rhombohedral ZnInGaO4 (No. 160), v_In
functional: r2SCAN with HSE06 band edges
number of unpaired electrons in the +3 charge state: 0.00
number of unpaired electrons in the +2 charge state: 1
number of unpaired electrons in the +1 charge state: 2
number of unpaired electrons in the -1 charge state: 0.00
number of unpaired electrons in the -2 charge state: 1
number of unpaired electrons in the -3 charge state: 0.00

orthorhombic La2Mg4CoCu (No. 38), (102) surface plane, La termination above Mg
functional: DFT (r2SCAN)
vacuum work function: 2.98 eV

orthorhombic Ag2SnGeS4 (No. 31), Sn_Ge, in the growth limit that most favours this defect
functional: r2SCAN with HSE06 band edges
energy of defect formation with the Fermi level at the gap centre: 0.26 eV

cubic Ba2TiSnO6 (No. 225), Sn_Ti, in the growth limit that most favours this defect
functional: r2SCAN with HSE06 band edges
energy of defect formation with the Fermi level at the gap centre: 0.15 eV